When GeSi₃ (P-4m2, tetragonal) (-2.4% (001) biaxial strain, out-of-plane dimension fixed) is calculated with GGA-PBEsol, the ΔE vs. the undeformed cell is 16.31 meV per atom and the mean biaxial stress (tension positive) is -5.542 GPa.
We ran GFN1-xTB (tight binding) on zinc-blende AlP (F-43m) (+2.4% biaxial strain in the (001) plane) and found that its ΔE vs. the undeformed cell is 7.232 meV per atom and its mean biaxial stress (tension positive) is 2.179 GPa.
When strontium zinc antimonide (SrZn₂Sb₂) (P-3m1, trigonal) (+4.5% (0001) biaxial strain, out-of-plane dimension fixed) is calculated with GGA-PBEsol, the ΔE vs. the undeformed cell is 36.60 meV per atom and the mean biaxial stress (tension positive) is 4.375 GPa.
When GaBP2 (P3m1) (+2% biaxial strain in the (0001) plane) is calculated with PBEsol+D3, the ΔE vs. the undeformed cell is 9.378 meV per atom and the mean biaxial stress (tension positive) is 4.681 GPa.
When B2 VRu (Pm-3m) (+1.8% shear strain between [001] and [110]) is calculated with PET-OMat-S (machine-learned potential), the ΔE vs. the undeformed cell is 1.264 meV per atom and the τ is 1.660 GPa.
We ran MACE-MPA-0 (machine-learned potential) on Be (P63/mmc) (+0.75% biaxial strain in the (10-10) plane) and found that its ΔE vs. the undeformed cell is 0.988 meV per atom and its mean biaxial stress (tension positive) is 2.651 GPa.
We ran PBE+D3(BJ) on face-centered cubic Al ((110) in-plane biaxial strain of +0.5%) (remark: doubtful: the k-mesh, or the interpolation on it, may be too coarse) and found that its ΔE vs. the undeformed cell is 0.247 meV per atom and its mean biaxial stress (tension positive) is 0.730 GPa.
When zinc-blende ZnSe (F-43m, cubic) (+2% (111) biaxial strain, out-of-plane dimension fixed) is calculated with GGA-PBEsol, the ΔE vs. the undeformed cell is 7.461 meV per atom and the mean biaxial stress (tension positive) is 2.891 GPa.